Simulation summary

Bi$_{2}$(SeO$_{3}$)$_{2}$(SeO$_{4}$) (No. 15), element: Se / r2SCAN-L / mean shielding of ⁷⁷Se 442 ppm / spread of ⁷⁷Se's shielding between its sites 294 ppm
Ti$_{2}$Si$_{3}$ (111) (No. 59) / r2SCAN / electron work function 4.37 eV
MnBe$_{2}$Si (11$\bar{2}$0) (No. 160) / r2SCAN / electron work function 4.81 eV
PdF2-type magnesium fluoride / r2SCAN+rVV10 / shear modulus μ 64 GPa / modulus of elasticity 164 GPa; vs measured: MgF2 (P42/mnm): shear modulus = 54.7 GPa; MgF2 (tetragonal, P42/mnm): Young's modulus = 117 GPa (ceramic)
Fe5Co6Ge (Immm) / r2SCAN / cell volume per atom 11.5 Å3/atom
CaBi$_{4}$O$_{9}$ (510) (No. 36) / r2SCAN / γ$_{surf}$ 0.92 J/m²
Pt3S4 (R-3m) / vdW-DF-cx / ΔH$_{f}$ -0.35 eV/atom
In3GaN4 (P63mc) / the study of doping limits (r2SCAN, against HSE06's band edges) / n-type pinning energy below the CBM -2.53 eV / p-type Fermi-level pinning energy above the valence-band maximum 0.23 eV / larger of the n-type and p-type doping limits 0.23 eV